{"formula": "ruthenium tetraboride", "sg": "Pmmn, no. 59", "xc": "r2SCAN", "formation energy [eV per atom]": -0.09}
{"formula": "LaNiAs2", "sg": "I-4m2", "xc": "r2SCAN", "formation energy [eV per atom]": -1.03}
{"formula": "Li2HfWO6", "sg": "R3", "xc": "r2SCAN", "formation energy [eV per atom]": -2.79}
{"formula": "Ag1 In1 Se4 Zn2", "sg": "I-42m, no. 121", "xc": "r²SCAN+rVV10", "formation energy [eV per atom]": -0.65}
{"formula": "B2 Na4 O5", "sg": "C2/c, no. 15", "xc": "r2SCAN", "formation energy [eV per atom]": -2.26}
{"formula": "Ca5 N6 Re2", "sg": "C2/c, no. 15", "xc": "r2SCAN", "formation energy [eV per atom]": -0.91}
{"formula": "Cr3 La2 Mo1 O12 Sr2", "sg": "C2/m, no. 12", "xc": "r2SCAN", "formation energy [eV per atom]": -2.97}
{"formula": "Ag2 Cd4 O14 Sr9", "sg": "C2/m, no. 12", "xc": "HSE06", "formation energy [eV per atom]": -1.98}